First-principles data

Calculations on the (001) facet of KNaTe (potassium sodium telluride) (Pnma, no. 62) (d_slab = 14.1 Å) with PBEsol yield a VBM depth below vacuum of 3.57 eV.
Calculations on the ordered Mg0.5Hg0.5S (110) surface (P4/mmm, no. 123) (d_slab = 10.9 Å) with PET-OMAD-S (machine-learned potential) yield a γ_surf of 0.31 J/m².
Calculations on a neutral vacant Co site in spinel magnesium cobaltite (supercell of 28 atoms) with r2SCAN yield an average nearest-neighbor outward relaxation at the defect site of 0.199 Å and a largest host-atom relaxation distance of 0.277 Å.
With PBEsol, we obtain for a neutral Zr-on-Hf antisite in HfZrN2 (I41/amd) (32-atom cell) an electronic DOS in a window of about ±0.4 eV centered on the Fermi energy of 0.310 states/eV per atom.